vdW-DF-cx run on BeTe (F-43m) finished: lattice parameter a = 5.639 Å; vs observed: a = 5.626 Å (sphalerite, 298 K)
DFT-PBEsol run on C15 ZrV₂ (Fd3̄m, No. 227) finished: lattice parameter a = 7.255 Å; vs observed: a = 7.438 Å (C15, X-ray diffraction)
DFT (r2SCAN) run on Cu₂ZnSnS₄ (copper zinc tin sulfide) (I4̄, No. 82) finished: lattice parameter a = 5.417 Å, unit-cell parameter c = 10.832 Å; vs observed: a = 5.427, c = 10.854 Å (kesterite)
BLYP run on β-Ag₂MoO₄ finished: lattice parameter a = 9.586 Å; vs observed: a = 9.279 Å (cubic)